{"compound": "a-GaZnO (Ga:Zn = 1:1)", "system": "Zn atom (bonded to 3 O; 3.72 Å from the defect) at an O vacancy (charge +2; the missing O was bonded to 1 Ga and 2 Zn; nearest metals Ga at 2.3 Å, Zn at 2.4 Å, Zn at 2.9 Å, Ga at 2.9 Å and Ga at 3.1 Å)", "method": "LAK on r2SCAN geometries", "remark": "such values missed their lab check; a learned potential made the glass", "QCC C_Q for Zn-67 [MHz]": 48.5}
{"compound": "amorphous multicomponent oxide with In, Ga and Zn cations in a mole ratio of 2:1:2", "system": "O atom (bonded to 2 In, 1 Ga and 1 Zn at 1.87 to 2.38 Å), quenched structure 5, no defects", "method": "HSE06 on r2SCAN geometries", "remark": "such values missed their lab check; a learned potential made the glass", "¹⁷O NMR quadrupolar coupling parameter C_Q [MHz]": 3.66}
{"compound": "intermediate formed when PtHCl(CO)₂ undergoes gas-phase ligand exchange with SiH₄ to yield PtH₂(CO)₂ and SiH₃Cl", "system": "spin singlet, Pt-Cl retained and Pt-H formed, other reacting bonds absent", "method": "ωB97X-D3(BJ)", "r(Si–Cl) for the bond made in the reaction [Å]": 3.26, "silicon-chlorine bond order from Mayer analysis for the bond that the reaction forms": 0.06}
{"compound": "Ag solute at the Σ11 (113)/[11̄0] symmetrical tilt grain boundary of bcc Mo", "system": "one impurity atom per 0.99 nm²", "method": "PBEsol", "remark": "only its sign in r2SCAN was checked against measurements", "change in ideal work of separation per segregant atom, Rice-Wang thermodynamic model, segregant remaining at its as-fractured site (negative if embrittling) [eV]": -0.80}
{"compound": "bare NiO(100)", "system": "reaction NiCl2* + PMe3(g) → NiCl2(PMe3)* at a top Ni atom (originally bonded to 5 O), 1.38 nm² cell", "method": "ωB97M-V//r2SCAN+rVV10", "remark": "not checked against measurements", "energy change on ligand uptake [eV]": -1.47}
{"compound": "2H-AlN", "system": "complex formed by a Be-for-Al substitution and interstitial H, charge -1, spin 1/2, about Cs symmetry, nucleus: Al with 4 N at 1.90 to 1.92 Å and 1 H at 1.94 Å, 1.94 Å from the atom with the most spin, mean of 2 alike", "method": "HSE06", "remark": "this charge is never the stable one; the isotropic part lacks core polarization", "²⁷Al principal hyperfine constant A_ii (smallest in magnitude) [MHz]": -13.1, "intermediate-magnitude principal component of A(²⁷Al) [MHz]": -18.5, "principal ²⁷Al hyperfine coupling of largest magnitude [MHz]": -18.7}
{"compound": "the reaction Al(CH3)F* → Al(CH3)* + F* on Rh(100)", "method": "r2SCAN+rVV10//rev-vdW-DF2", "remark": "the same calculation in rev-vdW-DF2 missed its lab check", "forward barrier E_a,fwd, referenced to the adsorbed reactant [eV]": 1.17}
{"compound": "monoclinic HfO₂", "system": "complex formed by a Sc-for-Hf substitution and a W-for-Hf substitution, charge +2, spin 1/2, about C1 symmetry, nucleus: O with 3 Hf at 2.04 to 2.18 Å, 2.74 Å from the atom with the most spin", "method": "HSE06", "isotropic hyperfine interaction with the oxygen-17 nucleus [MHz]": -9.35, "¹⁷O dipolar hyperfine coupling T (A∥ = a_iso + 2T) [MHz]": -8.90, "spin density integrated over the atom's Voronoi cell [electrons]": 0.050, "s-projected spin magnetization within the atom's PAW sphere [electrons]": 0.002, "p-orbital spin population in the atom's PAW sphere [electrons]": 0.046}
{"compound": "amorphous SiO₂ bearing 2.1 trimethylsiloxy (OSiMe3) groups and 2.1 OH per nm²", "system": "C atom (in CO; bonded to O, and to C and Si of the surface) of reacted CO (turned into C2H3O (with CH3 from the slab, on Si)), at a coverage of 0.69/nm²", "method": "PBEsol ΔSCF on r2SCAN+rVV10 geometries", "remark": "its lab check passed, but had no case like this; one small patch, and a learned potential made the glass; the surface is metastable, as it has a lower form; other products may be lower; less sure, as electrons probably drifted into a level that the hole pulls down", "E_B(C 1s) (adsorbate-free surface E_vac = 0, calibrated to one experimental line) [eV]": 291.58}
{"compound": "[Ir(C₂O₄)(H₂O)₄]⁺(aq)", "system": "octahedral, singlet, ligand bound by 2 carboxyl O; ligand, in any protonation state: oxalate", "method": "B3LYP-D4/C-PCM with no outer waters", "Ir–O(carboxyl) distance [Å]": 2.019, "r_min(Ir–O_water) [Å]": 2.065, "longest Ir–OH2 bond length [Å]": 2.098}
{"compound": "AlN in the flat-layer P6_3/mmc-type hexagonal structure (planarity imposed), with Mg on 16.7% and Ti on 16.7% of cation sites", "system": "Al₃₂Mg₈Ti₈N₄₈ SQS supercell, one configuration, coherent with wurtzite (0001) at +2% biaxial strain", "method": "PBEsol", "remark": "not checked against measurements", "ΔE relative to the wurtzite film [meV per formula unit]": 96.2}
{"compound": "bare silicon (001) surface with a 2×1 reconstruction", "system": "band of the antisymmetric deformation of GeH3 bonded to Si (2 modes per cell) at the reacting site after the step GeH4(g) → GeH3* + H* (at the two atoms of one dimer (bare Si and bare Si)), cell area 2.4 nm²", "method": "PBEsol", "remark": "not checked against measurements; the product may have lower forms", "IR band intensity per simulation cell (electric field along the surface normal) [km/mol]": 1.8}
{"compound": "bixbyite Y₂O₃(111) fluorinated to 3.1 bridge-bonded F atoms nm⁻²", "system": "surface O atom (bonded to H and 3 Y; 0.7 Å below the adsorbate-free surface's top heavy atom) beside reacted hexafluoroacetylacetone (enol) (split into C5HF6O2 (on Y) and H (on O)), at a coverage of 0.52/nm²", "method": "PBEsol ΔSCF on r2SCAN+rVV10 geometries", "remark": "its lab check passed, but had no case like this; other products may be lower", "E_B(O 1s) (adsorbate-free surface E_vac = 0, calibrated to one experimental line) [eV]": 536.55, "O 1s binding energy shift relative to the substrate peak [eV]": 2.33}
{"compound": "amorphous In-Zn oxide (In:Zn = 2:1)", "system": "O atom (bonded to 2 In and 1 Zn; to 2 In and 2 Zn without the defect; 3.99 Å from the defect) at an O vacancy (charge +2; the missing O was bonded to 3 In and 1 Zn; nearest metals In at 2.3 Å, In at 2.3 Å, In at 2.6 Å, Zn at 2.7 Å and In at 3.3 Å)", "method": "HSE06 on r2SCAN geometries", "remark": "such values missed their lab check; a learned potential made the glass; includes a lasting rearrangement of the glass", "¹⁷O NMR quadrupolar coupling parameter C_Q [MHz]": 5.37}
{"compound": "the reaction Ta(CH3)3Cl2(g) → 3/5 TaC(s) + 3/20 C(s) + 2/5 TaCl5(g) + 9/4 CH4(g)", "method": "rev-vdW-DF2", "remark": "this method missed its lab check, putting depositions too far uphill", "E_elec(products) − E_elec(reactants) [eV]": -2.52, "ΔG at 200 °C with each gas at 1 bar [eV]": -3.25, "ΔG at 300 °C with each gas at 1 bar [eV]": -3.40, "ΔG at 400 °C with each gas at 1 bar [eV]": -3.54}
{"compound": "gaseous Fe(NO)2⁻", "system": "doublet, anion of: dinitrosyliron", "method": "ωB97X-D3(BJ)", "distance between the central Fe atom and a coordinating N atom [Å]": 1.758}
{"compound": "V_O + 2F near the interface of a-Al₂O₃ on bixbyite In₂O₃(001)", "system": "4.7 Å inside the bixbyite In₂O₃ layer, measured from interface 1", "method": "HSE06", "remark": "one site in one model; not checked against measurements", "binding energy (positive if bound) relative to 2 separate atoms of interstitial F 7.2 Å into the bixbyite In2O3 (Fermi level at the VBM of bixbyite In2O3) [eV]": 4.22, "binding energy (positive if bound) relative to 2 separate atoms of interstitial F 7.2 Å into the bixbyite In2O3 (Fermi level at mid-gap of bixbyite In2O3) [eV]": 4.22}
{"compound": "alpha-GaN", "system": "complex formed by a B-for-Ga substitution and interstitial Be, charge +1, spin 1/2, about Cs symmetry, nucleus: N with 1 B at 1.64 Å, 1 Be at 1.80 Å and 3 Ga at 2.04 to 2.11 Å, 1.64 Å from the atom with the most spin, mean of 2 alike", "method": "HSE06", "remark": "this charge is never the stable one", "¹⁴N Fermi contact hyperfine constant [MHz]": 16.4, "¹⁴N dipolar HFCC A_dip (A∥ = A_iso + 2A_dip) [MHz]": 2.93, "C_Q(¹⁴N) [MHz]": 1.38, "asymmetry parameter η": 0.60, "spin density integrated over the atom's Voronoi cell [electrons]": 0.056, "s-projected spin magnetization within the atom's PAW sphere [electrons]": 0.005}
{"compound": "pristine Al(111)", "system": "surface Al atom (bonded to 3 Al, and to O, C and W of the adsorbate; 0.9 Å above the adsorbate-free surface's top heavy atom) beside reacted W(CO)6 (split into C6O5W (on Al) and O (on Al)), at a coverage of 0.91/nm²", "method": "r2SCAN on r2SCAN+rVV10 geometries", "remark": "other products may be lower", "ground-state partial charge on Al from Bader analysis [e]": 1.64, "q_Bader(Al) with the core hole (hole charge included) [e]": 0.96}
{"compound": "4H-SiC", "system": "complex formed by a F-for-C substitution and a vanadium-for-Si substitution, 4H polytype, charge -1, spin 3/2, on the hexagonal site of Si and the quasi-cubic site of C, about Cs symmetry, nucleus: V with 1 F at 1.97 Å and 3 C at 2.04 to 2.13 Å, part of the defect and with the most spin", "method": "HSE06", "remark": "not checked against measurements", "⁵¹V quadrupolar coupling constant [MHz]": 7.78, "asymmetry parameter η": 0.89}
{"compound": "an O vacancy with added S near the interface of amorphous HfO2 on amorphous SiO2", "system": "1.2 Å into the amorphous HfO2 from interface 1", "method": "r2SCAN", "remark": "one site in one model; a metastable level in HSE06; the defect moves or rebonds away from this site; includes a wider rearrangement of the stack; an unsure charge correction; the same calculation in HSE06 missed its lab check", "(+5/+4) charge transition level above the VBM of amorphous HfO₂ [eV]": 0.51, "(+2/+1) charge transition level above the VBM of amorphous HfO₂ [eV]": 1.48, "(+1/0) charge transition level above the VBM of amorphous HfO₂ [eV]": 0.85}
{"compound": "hydroxylated rutile SnO₂(110) with 4.7 terminal OH and 4.7 μ-OH per nm²", "system": "reaction O-H* + O-GaEt2* → (O)2GaEt* + C2H6 (later ligand exchange; following O-H* + GaEt3 → O-GaEt2* + C2H6; the grafted Ga is bonded to one O and one OH of the surface), 1.29 nm² surface cell", "method": "rev-vdW-DF2//r2SCAN+rVV10", "remark": "r2SCAN+rVV10 missed its lab check on barriers; a lower path may exist; other bonds change too; sensitive to the slab's thickness", "activation barrier [eV]": 1.18, "backward barrier from the adsorbed products [eV]": 0.71}
{"compound": "hexafluorobutadiene adsorbed on hydroxylated wurtzite ZnO(0001), with 5.6 bridging OH per nm²", "system": "not dissociated, surface concentration 0.92E14 cm-2", "method": "r2SCAN+rVV10", "remark": "the slab has an unscreened polarization field; a bond of the surface opens", "net Bader charge of the adsorbate [e]": -0.16, "vacuum level shift upon adsorption [eV]": 1.79}
{"compound": "bare Pd(111)", "system": "C atom (bonded to H, 2 C and Ru, and to Pd of the surface) of intact adsorbed Ru(EtCp)2, coverage 0.95 per nm²", "method": "RPBE ΔSCF on r2SCAN+rVV10 geometries", "remark": "not checked against measurements; partly dissociated, with a bond stretched by over 18%", "C 1s core-level shift (CLS), vacuum-aligned by adding the adsorbate-free surface's work function, referenced to C bonded to H, 2 C and Ru in an isolated Ru(EtCp)2 molecule (heavy-neighbour distances 1.43, 1.43 and 2.18 Å) [eV]": -0.28}
{"compound": "pristine Ru(0001)", "system": "Cl atom (bonded to Si) of intact adsorbed SiMeCl3, at a coverage of 0.99/nm²", "method": "PBEsol ΔSCF on r2SCAN+rVV10 geometries", "remark": "its lab check passed, but had no case like this; at best metastable, as a reacted form is lower; the hole is probably overscreened in this small cell; a charge-transfer final state, so the main line may lie higher", "Cl 2p3/2 core-level binding energy relative to E_F (calibrated against one experimental peak) [eV]": 200.49}
{"compound": "anatase TiO₂:Ta (I41/amd) with Ta_Ti on 6.25% of Ti sites, 1.8×10²¹ cm⁻³", "system": "periodic dopants in charge state q = 0, undoped lattice parameters from r2SCAN, w/o SOC", "method": "HSE06 on r2SCAN geometries", "remark": "this method missed its lab check", "E_F − E_VBM [eV]": 4.147, "electron optical effective mass [m0]": 0.939, "bare free-carrier plasmon energy [eV]": 1.64}
{"compound": "TaN", "space_group": "P6̄m2", "system": "interstitial Pd", "method": "optB86b-vdW on r2SCAN geometries", "remark": "not checked against measurements; it pushes an atom of N off its site", "Pd defect formation energy (reference: elemental bulk Pd) [eV]": 11.77}
{"compound": "Au", "space_group": "Fm-3m", "system": "Na migration by the vacancy mechanism, on Au's site, paired with a vacancy of Au", "method": "r2SCAN", "QTAIM (Bader) net atomic charge of Na at the saddle point [e]": 0.81, "magnetic moment of Na at the transition state [μ_B]": 0, "relaxation volume at the saddle point [Å^3]": -2.2, "nearest sodium-gold distance at the transition state [Å]": 2.88}
{"compound": "α-Al₂O₃", "system": "complex formed by a Hf-for-Al substitution and a vacancy on the Al sublattice, charge 0, spin 1, about C1 symmetry, nucleus: Al with 6 O at 1.82 to 1.98 Å, 1.93 Å from the atom with the most spin, mean of 2 alike", "method": "r2SCAN on HSE06 geometries", "²⁷Al C_Q [MHz]": 3.17, "spin density integrated over the atom's Voronoi cell [electrons]": -0.006}
{"compound": "amorphous In-Ga-Zn oxide (In:Ga:Zn = 5:1:3)", "system": "O atom (bonded to 2 In and 1 Ga; 3.40 Å from the defect) at an O vacancy (charge 0; the missing O was bonded to 4 In; nearest metals In at 1.8 Å, In at 1.9 Å, In at 1.9 Å, In at 3.6 Å and In at 3.7 Å)", "method": "HSE06 on r2SCAN geometries", "remark": "such values missed their lab check; a learned potential made the glass", "¹⁷O NMR quadrupolar coupling parameter C_Q [MHz]": 4.81}
{"compound": "cubic GaAs", "system": "complex formed by a C-for-As substitution and a vacancy on the As sublattice, net magnetization 1 μB (q = -1), 0 μB (q = -2)", "method": "r2SCAN", "remark": "one charge is never the lowest (negative U); the pair isn't bound at some charges; such values missed their lab check", "energy released on relaxing charge state -1 from the equilibrium geometry of charge state -2 to its own [eV]": 0.60, "energy released on relaxing charge state -2 from the equilibrium geometry of charge state -1 to its own [eV]": 0.38}
{"compound": "bulk GaN (P63mc) in which bismuth occupies 6.25% of the nitrogen positions (impurity density 2.7×10²¹ cm⁻³)", "system": "periodic dopants in charge state q = 0, undoped lattice parameters from r2SCAN, w/o SOC", "method": "LAK on r2SCAN geometries", "remark": "not checked against measurements; the doped cell is a semimetal", "energy shift of the top of the valence band on doping, with the cores of the host atoms lined up [eV]": -0.194, "unfolded weight at the valence band edge E_v [%]": 64, "VBM weight on Bi [%]": 0.6, "change in CBM energy due to doping, with the host atom cores as reference [eV]": -0.146, "Bloch character retained by the conduction band edge [%]": 77, "bismuth character of the conduction band edge [%]": 0.8}